Calculated properties

| Compound | Case | Functional | Remark | Result |
|---|---|---|---|---|
| N diffusion along the coincidence interface of Ir(111) with Ta-terminated WC-type TaN(0001) | matched at 16:13 surface cells, rotated by 13.9°, TaN strained by 2.7% and 2.7% | DFT (PBEsol) | the same calculation in r2SCAN missed its lab check; an idealized interface | migration barrier of the interstitial N (along [-101]) 1.85 eV; migration barrier of the interstitial N (along [1-21]) 1.85 eV |
| N diffusion along the Σ7(321)[-111] STGB in fcc Ir | - | RPBE | the same calculation in r2SCAN missed its lab check | migration barrier of the interstitial N (along [-111]) 0.90 eV; migration barrier of the interstitial N (along [1-45]) 1.11 eV |
| N diffusion along the symmetrical [1-10] tilt boundary (Σ = 3, (111) boundary plane) in body-centred cubic W | - | RPBE | the same calculation in r2SCAN missed its lab check | migration barrier of the interstitial N (along [1-10]) 2.19 eV; migration barrier of the interstitial N (along [11-2]) 2.19 eV |